Simulation summary

At the r2SCAN+rVV10 level, Ti₂AsTe₂ (R-3m) shows an elastic constant (C11) of 129 GPa, an elastic constant (C12) of 33.4 GPa, an elastic constant (C13) of 20.7 GPa, an elastic constant (C33) of 45.6 GPa, an elastic constant (C44) of 17.4 GPa and an elastic constant (C14) of -6.6 GPa.
At the DFT-HSE06 level, Mn₃Li₂O₇ (P-1) shows a calculated band gap of 3.44 eV.